First-principles data

Compound & Symmetry & Theory & Remark & ΔEf [eV/atom] \\
\hline
ordered CaIrSi₀.₇₅Ge₀.₂₅ & R3 & PBEsol & - & -0.64 \\
HgIn4Sb4Te & R3m & SOGGA & - & -0.05 \\
ScAgGa & P6̄m2 & r2SCAN & - & -0.48 \\
HfSnS₂Se₂ & Cm & SCAN+rVV10 & doubtful: it includes the strain energy of another functional's geometry & -0.96 \\
FeRh₂Ag & P4/mmm & PBEsol & not the ground state & 0.12 \\
SrTa₂P₂O₁₁ & Cm & rSCAN & doubtful: it includes the strain energy of another functional's geometry & -2.98 \\
AlIr2Cu21 & P2/m & r²SCAN+rVV10 & doubtful: it includes the strain energy of another functional's geometry & -0.02 \\
RuPtGe₂Si₂ & R3̄m & r2SCAN & - & -0.24 \\
TaW5Mo4 & P4/mmm & PET-OMAD-S (machine-learned potential) & - & -0.03 \\
Ti₂Al₂C₃ & C2/m & OFR2 & - & -0.44 \\
Y₂Co₂CAl₂ & C2/m & PBEsol & - & -0.49 \\
SrZn4Sn & F-43m & HSE06 & doubtful: it includes the strain energy of another functional's geometry & -0.05 \\